Calculated properties

formula & symmetry & functional & remark & bulk over shear modulus & longitudinal sound speed [km/s] & transverse sound speed [km/s] & mean sound speed [km/s] & Debye temperature [K] & minimum lattice thermal conductivity [W/(m K)] \\
\hline
intermetallic SrRhIrGa₂ & P4/nmm & r²SCAN & metallic, and in good metals electrons carry most of the heat & 3.05 & 4.28 & 2.04 & 2.30 & 256 & 0.65 \\
intermetallic FeRh₄ZnIn₂ & P4/mmm & r²SCAN & metallic, and in good metals electrons carry most of the heat & 2.38 & 5.25 & 2.73 & 3.05 & 369 & 0.98 \\
intermetallic Zr₄NbFe₅ & P4/mmm & r²SCAN & metallic, and in good metals electrons carry most of the heat & 2.56 & 5.27 & 2.67 & 2.99 & 355 & 0.94 \\
palladium bismuth arsenide (PdBiAs₂) & C2/m & r²SCAN & metallic, and in good metals electrons carry most of the heat & 2.17 & 3.79 & 2.02 & 2.26 & 239 & 0.55 \\
3R-Nb₂CS₂ & - & r²SCAN+rVV10 & metallic, and in good metals electrons carry most of the heat & 1.56 & 5.05 & 2.97 & 3.29 & 389 & 0.96 \\
VRhIrZn & Pmm2 & r²SCAN & metallic, and in good metals electrons carry most of the heat & 2.62 & 5.29 & 2.66 & 2.98 & 373 & 1.0 \\
La2AuGaTe5 & Cmc21 & r²SCAN+rVV10 & - & 2.01 & 3.22 & 1.76 & 1.97 & 186 & 0.38 \\
SrCa2Ag6 & P6/mmm & r²SCAN & metallic, and in good metals electrons carry most of the heat & 2.61 & 3.35 & 1.68 & 1.89 & 194 & 0.44 \\
barium copper oxide (Ba₁₀Cu₅O₁₇) & P-1 & r²SCAN & - & 2.24 & 4.66 & 2.47 & 2.76 & 324 & 0.83 \\
Li3Nb4O12 & P1 & r²SCAN & - & 1.64 & 6.25 & 3.63 & 4.02 & 533 & 1.5 \\
intermetallic Ta₄NbW₄ & I4/mmm & r²SCAN & metallic, and in good metals electrons carry most of the heat & 3.61 & 4.45 & 2.00 & 2.26 & 262 & 0.71 \\
Ba2CaO3 & P-3m1 & r²SCAN & - & 1.99 & 5.10 & 2.80 & 3.12 & 350 & 0.85 \\
intermetallic MgPt₂Zn & I4/mmm & r²SCAN & metallic, and in good metals electrons carry most of the heat & 2.42 & 4.35 & 2.25 & 2.52 & 306 & 0.82 \\
C14H16N8O4Pt & P-1 & r²SCAN+rVV10 & - & 2.46 & 3.06 & 1.57 & 1.76 & 244 & 0.75 \\
raspite (PbWO₄) & P2₁/c & r²SCAN & - & 2.02 & 3.42 & 1.87 & 2.08 & 251 & 0.65 \\
intermetallic La₂Pd₆In & P-3m1 & r²SCAN & metallic, and in good metals electrons carry most of the heat & 3.39 & 3.93 & 1.81 & 2.04 & 223 & 0.57 \\
intermetallic Nb₆IrPt & Pm-3 & r²SCAN & metallic, and in good metals electrons carry most of the heat & 2.31 & 5.57 & 2.92 & 3.26 & 377 & 0.95 \\
Sc₈P₃S₄ & C2/m & r²SCAN & metallic, and in good metals electrons carry most of the heat & 1.47 & 7.39 & 4.42 & 4.89 & 546 & 1.3 \\
Y6PtIn2 & P-62m & r²SCAN & metallic, and in good metals electrons carry most of the heat & 2.16 & 3.93 & 2.10 & 2.35 & 230 & 0.49 \\
SrTb2Fe2O7 & P42/mnm & r²SCAN+U & - & 2.15 & 6.17 & 3.31 & 3.69 & 476 & 1.3 \\
intermetallic SrNiGa₄ & Cmcm & r²SCAN & metallic, and in good metals electrons carry most of the heat & 1.50 & 4.45 & 2.64 & 2.92 & 330 & 0.78 \\
SrRh₂(SeO₃)₄ & P2/m & r²SCAN & - & 1.86 & 4.70 & 2.63 & 2.93 & 362 & 0.96 \\
V4Al5 & C2/m & r²SCAN & metallic, and in good metals electrons carry most of the heat & 1.38 & 7.39 & 4.48 & 4.96 & 602 & 1.5 \\
intermetallic Pd₃AuSn₆ & R-3m & r²SCAN & metallic, and in good metals electrons carry most of the heat & 3.46 & 3.73 & 1.70 & 1.92 & 203 & 0.50 \\
intermetallic YZr₂Ag & P4mm & r²SCAN & metallic, and in good metals electrons carry most of the heat & 2.10 & 4.42 & 2.39 & 2.67 & 276 & 0.62 \\
scandium chromium niobium oxide (ScCrNbO₆) & P-31c & r²SCAN+U & - & 3.95 & 7.22 & 3.14 & 3.55 & 473 & 1.5 \\
Mg2Ga2Te5 & P-3m1 & r²SCAN+rVV10 & - & 1.78 & 3.32 & 1.88 & 2.09 & 201 & 0.41 \\
intermetallic TaZn₂Ga & P4/mmm & r²SCAN & metallic, and in good metals electrons carry most of the heat & 1.64 & 5.02 & 2.91 & 3.23 & 391 & 1.0 \\
strontium palladium oxide (SrPd₃O₆) & Cmmm & r²SCAN & - & 2.80 & 6.17 & 3.04 & 3.41 & 442 & 1.3 \\
P2-NaCoO2 & P63/mmc & r²SCAN+U & - & 1.63 & 7.55 & 4.39 & 4.87 & 688 & 2.0 \\
FeAuF6 & R-3 & r²SCAN+U & - & 1.09 & 3.13 & 2.01 & 2.21 & 276 & 0.70 \\
C₆H₅IN₂O₂ & P-1 & r²SCAN+rVV10 & - & 2.48 & 3.13 & 1.60 & 1.80 & 238 & 0.70 \\